DFT results

| Compound | Symmetry | System | Method | Remark | Isotropic ⁶⁷Zn hyperfine coupling a [MHz] | Axial ⁶⁷Zn hyperfine coupling b (A∥ = a + 2b) [MHz] |
|---|---|---|---|---|---|---|
| indium gallium zinc oxide (InGaZnO4) | P2/m | vacancy–gallium defect pair (VIn–GaZn), Ga and Zn ordered in rows, charge -1, spin 1/2, on the In site with 6 O at a mean 2.19 Å, about Cs symmetry, nucleus: Zn with 5 O at 1.96 to 2.22 Å, 2.02 Å from the atom with the most spin | DD-PBE0 on HSE06 geometries | the isotropic part lacks core polarization | -17.0 | 1.91 |
| wurtzite ZnO | P63mc | N on O's site next to interstitial H, charge +1, spin 1/2, about Cs symmetry, nucleus: Zn with 3 O at 1.90 to 1.93 Å and 1 H at 2.09 Å, 2.76 Å from the atom with the most spin | HSE | the isotropic part lacks core polarization | -8.52 | 0.94 |